Computed values

solid C12H26Br2N2Si (SMILES CC1C(C)N(C(C)(C)C)[Si](Br)(Br)N1C(C)(C)C), molecular crystal, space group P21/c, 4 formula units per primitive cell, an ordered model of a disordered crystal by rev-vdW-DF2 → ρ_calc 1.533 g/cm³, unique-axis length 15.551 angstrom
P21/c monoclinic phase of HfO₂ with Al dopants at 6.25% of cation sites and charge-neutralizing O vacancies at 1.56% of sites, clamped to the polar phase's (001) plane at -1% biaxial strain, in its own lowest orientation, one quasi-random Hf30Al2O63 cell by r²SCAN+rVV10 → crystal density 9.964 g/cm³, effective polar optical phonon frequency 351 1/cm
wurtzite polymorph of Al₀.₆₇Sc₀.₃₃N with 2.08 vacancies per 100 cation sites charge-balanced by 2.08 vacancies per 100 N sites, stress-free, one quasi-random Al31Sc16N47 cell by r²SCAN+rVV10 → crystal density 3.318 g/cm³, effective polar phonon frequency for E ⊥ c 599 1/cm, effective frequency of polar phonons polarised along c 463 1/cm
Gd-doped, O-deficient tetragonal Hf₀.₅Zr₀.₅O₂ (P42/nmc) with Gd on 6.25% of cation sites and compensating vacancies on 1.56% of O sites, clamped to the polar phase's (111) plane at -2% biaxial strain, in its own lowest orientation, one quasi-random Hf15Zr15Gd2O63 cell by r²SCAN+rVV10 (remark: the tetragonal cell is distorted, and is tetragonal only on average) → crystal density 8.239 g/cm³, effective polar optical phonon frequency 264 1/cm
RhAl (space group Pm3̄m), randomly distributed O interstitials, 6.1 per 100 lattice sites by GGA-PBEsol → crystal density 7.92 g/cm³, volume dilatation referred to a perfect lattice of as many sites (uncertain by no less than 0.5 percentage points) 5.4 %
polar orthorhombic (Pca21) Hf0.5Zr0.5O2 with Er on 6.25% of the cation sites and compensating vacancies on 1.56% of the O sites, (001) film at -2% biaxial strain, one quasi-random Hf15Zr15Er2O63 cell by r²SCAN+rVV10 → crystal density 8.489 g/cm³, effective polar optical phonon frequency 320 1/cm
P42/nmc tetragonal HfO₂ containing 6.25% tin on the metal sites, clamped to the polar phase's (111) plane at -2% biaxial strain, in its own lowest orientation, one quasi-random Hf30Sn2O64 cell by r²SCAN+rVV10 (remark: the tetragonal cell is distorted, and is tetragonal only on average) → crystal density 10.116 g/cm³, effective polar optical phonon frequency 286 1/cm
wurtzite AlN with Mg on 25% of the cation sites and Si on 25% of the cation sites, stress-free, one quasi-random Al24Mg12Si12N48 cell by r²SCAN+rVV10 → crystal density 3.203 g/cm³, effective polar phonon frequency for E ⊥ c 641 1/cm, effective frequency of polar phonons polarised along c 599 1/cm
wurtzite AlN with 4.17% Be and 4.17% Ge on the cation sublattice, stress-free, one quasi-random Al44Be2Ge2N48 cell by r²SCAN+rVV10 → crystal density 3.400 g/cm³, effective polar phonon frequency for E ⊥ c 668 1/cm, effective frequency of polar phonons polarised along c 616 1/cm
HfO₂ (Pca2₁) doped with Zr at 25% of the cation sublattice, stress-free, one quasi-random Hf24Zr8O64 cell by r²SCAN+rVV10 → crystal density 9.410 g/cm³, effective polar optical phonon frequency 311 1/cm
vacancy-compensated Sr-doped Pca2₁ Hf₀.₅Zr₀.₅O₂, Sr on 3.12% of cation sites and vacancies on 1.56% of O sites, (001) film at +2% biaxial strain, one quasi-random Zr16Hf15SrO63 cell by r²SCAN+rVV10 → crystal density 7.819 g/cm³, effective polar optical phonon frequency 280 1/cm
amorphous Ta₃N₅ (a-Ta₃N₅) by r²SCAN+rVV10 (remark: a learned potential made the glass) → volumetric mass density 10.28 g/cm³
W (space group Im3̄m), randomly distributed Si_W substitutional defects, 12.0 per 100 lattice sites by GGA-PBEsol → crystal density 18.1 g/cm³, volume dilatation referred to a perfect lattice of as many sites (uncertain by no less than 0.5 percentage points) -2.2 %
solid Sn(C8H21N2Si2)2 (C8H21N2Si2 has SMILES CC(=N[Si](C)(C)C)[N-][Si](C)(C)C), molecular crystal, space group Pbcn, 4 formula units per primitive cell by rev-vdW-DF2 → ρ_calc 1.326 g/cm³, lattice constant along the shortest cell axis 11.007 angstrom, second-smallest lattice parameter, median(a, b, c) 11.901 angstrom, largest unit cell dimension 19.943 angstrom
NbSi₂ (space group P6₂22), disorder due to antisite defects, long-range order parameter 0.50, where 1 is ordered and 0 random by GGA-PBEsol (remark: the lattice partly rebuilt itself on relaxing; not fully relaxed) → crystal density 5.40 g/cm³, volume dilatation referred to a perfect lattice of as many sites (uncertain by no less than 0.5 percentage points) 5.8 %
monoclinic (P21/c) ZrO2, clamped to the polar phase's (001) plane at +1% biaxial strain, in its own lowest orientation by r²SCAN+rVV10 → crystal density 5.813 g/cm³, effective polar optical phonon frequency 339 1/cm
Y,Ce-codoped m-Hf₀.₅Zr₀.₅O₂ (P21/c), 6.25% Y and 3.12% Ce per cation site, compensating V_O on 1.56% of O sites, stress-free, one quasi-random Zr15Hf14Y2CeO63 cell by r²SCAN+rVV10 → crystal density 7.623 g/cm³, effective polar optical phonon frequency 340 1/cm
wurtzite AlN with Zn on 8.33% of the cation sites and Ti on 8.33% of the cation sites, (0001) film at +2% biaxial strain, one quasi-random Al40Zn4Ti4N48 cell by r²SCAN+rVV10 → crystal density 3.500 g/cm³, effective polar phonon frequency for E ⊥ c 613 1/cm, effective frequency of polar phonons polarised along c 522 1/cm
wz-Al₀.₈₃Sc₀.₁₇N with a cation-site In concentration of 4.17%, stress-free, one quasi-random Al38Sc8In2N48 cell by r²SCAN+rVV10 → crystal density 3.552 g/cm³, effective polar phonon frequency for E ⊥ c 631 1/cm, effective frequency of polar phonons polarised along c 550 1/cm
amorphous ZrB₂ (a-ZrB₂), without spin by r²SCAN (remark: not checked against measurements; a learned potential made the glass) → volumetric mass density 5.58 g/cm³, density of states at the Fermi level 0.25 states/(eV atom)
wurtzite AlN with 16.7% Zn and 16.7% Ti on the cation sublattice, stress-free, one quasi-random Al32Zn8Ti8N48 cell by r²SCAN+rVV10 → crystal density 3.876 g/cm³, effective polar phonon frequency for E ⊥ c 612 1/cm, effective frequency of polar phonons polarised along c 538 1/cm
P21/c monoclinic phase of HfO₂ with Sc dopants at 6.25% of cation sites and charge-neutralizing O vacancies at 1.56% of sites, clamped to the polar phase's (111) plane at +3% biaxial strain, in its own lowest orientation, one quasi-random Hf30Sc2O63 cell by r²SCAN+rVV10 → crystal density 9.964 g/cm³, effective polar optical phonon frequency 335 1/cm
Ni₂Al₃ (space group P3̄m1), randomly distributed O interstitials, 3.0 per 100 lattice sites, begun on the site that a DFT search chose by GGA-PBEsol (remark: the interstitials may not be on their most stable site; many interstitials left their starting site) → crystal density 4.86 g/cm³, volume dilatation referred to a perfect lattice of as many sites (uncertain by no less than 0.5 percentage points) 1.7 %
lanthanum and tantalum co-doped HfO₂, monoclinic P21/c polymorph, 6.25% and 6.25% of cation sites respectively, stress-free, one quasi-random Hf28La2Ta2O64 cell by r²SCAN+rVV10 → crystal density 9.917 g/cm³, effective polar optical phonon frequency 329 1/cm